[r²SCAN+rVV10] ZnAl2SnO6 [C2/m]: density = 5.37 g/cc, E_compound − E_competing phases = 92 meV/atom, energy of cohesion = 5.53 eV/atom
[G₀W₀@r²SCAN] β-B2O3 [Cmc21], gap: G0W0: calculated Eg^dir (G0W0, no excitonic effects) = 12.36 eV
[r²SCAN+rVV10] LaBiZnO4 [C2/c]: calculated minimum direct energy gap = 2.90 eV
[DFT-r2SCAN] CoGa6O [P2_1/c] (remark: the magnetic order is undecided): net magnetization = 0.00 Bohr magnetons per atom